Simulation summary

AcCoIrO6 (No. 149) by r2SCAN+U → field gradient Vzz (Ir) 9.94 ×10²¹ V/m², field gradient's asymmetry (Ir) 0.00, quadrupole coupling size (Ir) 196 MHz, highest NQR line (Ir) 98.0 MHz
Fe6RhPt (No. 123) by r2SCAN → field gradient Vzz (Pt) 5.37 ×10²¹ V/m², field gradient's asymmetry (Pt) 0.00
MnAg2Au (No. 25) by r2SCAN → field gradient Vzz (Au) -6.63 ×10²¹ V/m², field gradient's asymmetry (Au) 0.31
Pd3Au2In2 (No. 12) by r2SCAN → field gradient Vzz (Au) 8.50 ×10²¹ V/m², field gradient's asymmetry (Au) 0.00, quadrupole coupling size (Au) 112 MHz, highest NQR line (Au) 56.2 MHz
NaCd2OsO6 (No. 14) by r2SCAN → field gradient Vzz (Os) -13.6 ×10²¹ V/m², field gradient's asymmetry (Os) 0.91, quadrupole coupling size (Os) 283 MHz, highest NQR line (Os) 160 MHz
La8Y2In (C2/m) by r2SCAN → field gradient Vzz (Y) 3.38 ×10²¹ V/m², field gradient's asymmetry (Y) 0.65, field gradient Vzz (In) 1.39 ×10²¹ V/m², field gradient's asymmetry (In) 0.33, quadrupole coupling size (In) 25.9 MHz, highest NQR line (In) 4.27 MHz
Y3Sc2Mg2 (No. 65) by r2SCAN → field gradient Vzz (Sc) 1.24 ×10²¹ V/m², field gradient's asymmetry (Sc) 0.49, quadrupole coupling size (Sc) 6.60 MHz, highest NQR line (Sc) 1.38 MHz, field gradient Vzz (Mg) 0.93 ×10²¹ V/m², field gradient's asymmetry (Mg) 0.72
Cu2FeSn3S8 (No. 166) by r2SCAN → field gradient Vzz (Sn) 5.29 ×10²¹ V/m², field gradient's asymmetry (Sn) 0.20
Mg3NiPt2 (No. 65) by r2SCAN → field gradient Vzz (Pt) 17.5 ×10²¹ V/m², field gradient's asymmetry (Pt) 0.03
Sc7Te (No. 63) by r2SCAN → field gradient Vzz (Te) -13.9 ×10²¹ V/m², field gradient's asymmetry (Te) 0.69
Ca2MnIr2 (No. 71) by r2SCAN → field gradient Vzz (Ir) -21.9 ×10²¹ V/m², field gradient's asymmetry (Ir) 0.87, quadrupole coupling size (Ir) 432 MHz, highest NQR line (Ir) 241 MHz
YIrAl4Si2 (No. 123) by r2SCAN → field gradient Vzz (Ir) 12.5 ×10²¹ V/m², field gradient's asymmetry (Ir) 0.00, quadrupole coupling size (Ir) 246 MHz, highest NQR line (Ir) 123 MHz
HfPt6Cu5 (Cmmm) by r2SCAN → field gradient Vzz (Hf) -12.3 ×10²¹ V/m², field gradient's asymmetry (Hf) 0.39, quadrupole coupling size (Hf) 999 MHz, highest NQR line (Hf) 211 MHz
YPt3Zn2 (No. 191) by r2SCAN → field gradient Vzz (Pt) -23.2 ×10²¹ V/m², field gradient's asymmetry (Pt) 0.55
AuZn2Sn4 (No. 166) by r2SCAN → field gradient Vzz (Au) 0.41 ×10²¹ V/m², field gradient's asymmetry (Au) 0.00, quadrupole coupling size (Au) 5.46 MHz, highest NQR line (Au) 2.73 MHz
Mg5PtAu2 (No. 55) by r2SCAN → field gradient Vzz (Pt) -5.82 ×10²¹ V/m², field gradient's asymmetry (Pt) 0.07, field gradient Vzz (Au) 7.49 ×10²¹ V/m², field gradient's asymmetry (Au) 0.61, quadrupole coupling size (Au) 99.0 MHz, highest NQR line (Au) 52.5 MHz
Sc5Mg2Ni2Au (P4/mbm) by r2SCAN → field gradient Vzz (Au) 11.6 ×10²¹ V/m², field gradient's asymmetry (Au) 0.00, quadrupole coupling size (Au) 154 MHz, highest NQR line (Au) 76.8 MHz
Y2Pt2Ag (No. 127) by r2SCAN → field gradient Vzz (Pt) 18.5 ×10²¹ V/m², field gradient's asymmetry (Pt) 0.32
LaIrIn4Ga (P4/mmm) by r2SCAN → field gradient Vzz (Ir) 1.65 ×10²¹ V/m², field gradient's asymmetry (Ir) 0.00
VNiPt2 (No. 139) by r2SCAN → field gradient Vzz (V) 0.25 ×10²¹ V/m², quadrupole coupling size (V) 0.314 MHz, highest NQR line (V) 0.066 MHz
ScPd5Au2 (No. 55) by r2SCAN → field gradient Vzz (Au) -7.55 ×10²¹ V/m², field gradient's asymmetry (Au) 0.30
Au2Bi3 (No. 15) by r2SCAN+rVV10 → field gradient Vzz (Au) -1.36 ×10²¹ V/m², field gradient's asymmetry (Au) 0.75, quadrupole coupling size (Au) 18.0 MHz, highest NQR line (Au) 9.82 MHz
Th2Hg3Sn3 (Pmmm) by r2SCAN → field gradient Vzz (Th) 2.03 ×10²¹ V/m², field gradient's asymmetry (Th) 0.03, quadrupole coupling size (Th) 153 MHz, highest NQR line (Th) 45.8 MHz
NiRu4Ir (Amm2) by r2SCAN → field gradient Vzz (Ir) 1.43 ×10²¹ V/m², field gradient's asymmetry (Ir) 0.09